## clean (-111) surface of monoclinic HfO2, one impact of a neutral 25 eV N atom, perpendicular impact, aimed 0.80 Å laterally from an O atom lying 1.2 Å beneath the top and 1.59 Å from a Hf atom 1.2 Å beneath the top, 0 K slab
r²SCAN+rVV10 on r²SCAN geometries results
remark: not checked against measurements; one trajectory, not a mean
irreversible energy change: relaxed slab with the N and all ejecta at rest, over the untouched slab and the free projectile: -1.72 eV

## Si(100)-(2×1) surface with all dimers doubly occupied by Br (one per dimer atom), one impact of a neutral 25 eV Xe atom, perpendicular incidence, path 0.93 Å from Br lying 2.1 Å above the top and 0.70 Å from Si lying at the top itself, slab temperature 0 K
r²SCAN+rVV10 on r²SCAN geometries results
remark: not checked against measurements; one trajectory, not a mean
energy of the relaxed post-impact slab and all outgoing species at rest, relative to the initial slab plus the isolated projectile: 3.54 eV